{"compound": "tetragonal CsRbBr₂F₂", "space_group": "I4mm", "system": "(100) face, 4.2 Å thick film", "method": "HSE06", "calculated bandgap energy [eV]": 3.86}
{"compound": "beta-gallium oxide", "space_group": "C2/m", "system": "iron at the gallium position (FeGa) (6-fold site), 1 in every 16 substituted", "method": "PBEsol", "total spin moment m_s of the cell [μB]": 5, "maximum local spin moment [μB]": 3.877}
{"compound": "triclinic SnAsS", "space_group": "P1̄", "method": "HSE06+D3", "length of lattice vector a [angstrom]": 4.747, "length of lattice vector b [angstrom]": 6.625, "c [angstrom]": 6.170, "ρ [g/cc]": 4.443, "⟨d_NN⟩ [angstrom]": 2.448, "mean interatomic distance between tin and its 4 nearest neighbouring atoms [angstrom]": 2.541}
{"compound": "orthorhombic Sn₃CuO₄", "space_group": "Amm2", "method": "r2SCAN+rVV10", "calculated bandgap energy [eV]": 0.00}
{"compound": "rhombohedral InAl₇P₂As₆", "space_group": "R3m", "method": "HSE06", "calculated largest E_g near the Fermi energy [eV]": 2.043, "calculated gap between the highest occupied and lowest unoccupied levels [eV]": 2.043}
{"compound": "monoclinic InGaAl₈As₈Sb₂", "space_group": "C2", "method": "r²SCAN", "remark": "doubtful", "harmonic mean of the directional hole effective masses [mₑ]": 0.368}
{"compound": "InAl3BAs5", "space_group": "R3m", "system": "(11-20) surface, 5.9 Å film", "method": "HISS", "remark": "doubtful: it includes the strain energy of another functional's geometry", "surface energy [J/m^2]": 0.63}
{"compound": "tetragonal WRh", "space_group": "P4/mmm", "method": "LDA", "remark": "doubtful: it includes the strain energy of another functional's geometry", "formation energy [eV/atom]": -0.18}
{"compound": "Sn3Ge8Si3", "space_group": "P1", "system": "In substituting for Si (next to 4 Ge), 1 in 6", "method": "SevenNet-0 (machine-learned potential)", "substitution energy [eV]": 0.27}
{"compound": "tetragonal Zr₂TiNi₄Sb₄", "space_group": "I4̄2m", "system": "neutral titanium antisite on the nickel site (TiNi), 33-atom supercell, referenced to the pure elements", "method": "r²SCAN", "formation energy [eV]": 0.62}
{"compound": "monoclinic Nb₂W₆Mo₃", "space_group": "C2/m", "system": "(100) face, 14.2 Å thick film", "method": "PBEsol", "electronic density of states near the Fermi level (within about 0.2 eV) [states/eV per atom]": 0.654}
{"compound": "monoclinic In₃Au₂P₅", "space_group": "C2/m", "method": "r²SCAN", "electronic density of states near the Fermi level (within about 0.4 eV) [states/eV per atom]": 0.420}
{"compound": "monoclinic Ni₃Ge₂", "space_group": "P2/c", "system": "arsenic at the germanium position (AsGe) (6-fold site), 1 in every 12 substituted", "method": "LDA", "electronic density of states near the Fermi level (within about 0.4 eV) [states/eV per atom]": 0.518}
{"compound": "Ti5Si", "space_group": "Cmmm", "system": "(100) surface, 9.8 Å film", "method": "r2SCAN+rVV10", "electronic density of states near the Fermi level (within about 0.2 eV) [states/eV per atom]": 1.244}
{"compound": "tetragonal RhCo₂Pt", "space_group": "I4̄m2", "method": "r2SCAN-L", "magnetic moment per atom [μ_B/atom]": 1.25}
{"compound": "monoclinic HfPt₂S₃Se₃", "space_group": "Cm", "system": "isolated sheet, 3 layers thick", "method": "SCAN+rVV10", "remark": "doubtful", "ionisation energy [eV]": 5.75}